Computed values

the reaction Ti(CH3)Cl3* + SiCl3* → Ti(CH3)Cl2* + SiCl4* on Si/Ti-terminated C54-TiSi2(131) (axes a < b < c) was studied in rev-vdW-DF2 (remark: this method puts whole depositions too far uphill), where its energy of reaction with all species adsorbed separately equals 1.66 eV.

The reaction O-H* + O-Ni(acac)* → (O)2Ni* + Hacac (later ligand exchange; following O-H* + Ni(acac)2 → O-Ni(acac)* + Hacac; the grafted Ni is bonded to one O, one OH and one Si of the surface) on amorphous SiO2 with 4.1 OH/nm² (surface supercell of 1.45 nm²) was studied in ωB97M-V//r²SCAN+rVV10 (remark: not checked against measurements; a second program differs on some of this step's energies; a structure isn't fully relaxed; its electronic state is in doubt; one patch of a glass that a learned potential made), where its energy of reaction to the separated products equals 2.77 eV and its energy needed to release the adsorbed product into the gas phase equals 1.90 eV.

Within optB88-vdW//rev-vdW-DF2, the reaction MoOI* → MoI* + O* on Mo/Si-terminated tetragonal MoSi2(110) (remark: this method puts whole depositions too far uphill) is found to have an energy of reaction with all species adsorbed separately of 0.75 eV.

Within r²SCAN+rVV10//rev-vdW-DF2, cyclo[CCH(O)CH2CH2CCHCHCH]* → CHCHCCH(O)CH2CH2CCH* on Rh(100) (remark: not checked against measurements) is found to have an energy of reaction with all species adsorbed separately of -0.61 eV.